compound	symmetry	theory	remark	result
Ag3SBr	R3	r²SCAN	-	density ρ 6.469 g/cm³; average nearest-neighbor distance ⟨dNN⟩ 2.583 Å; lattice parameter a 6.765 Å; c 8.463 Å
hexagonal Ru6PbGe	P-6m2	GGA-PBE	doubtful	density ρ 12.17 g/cm³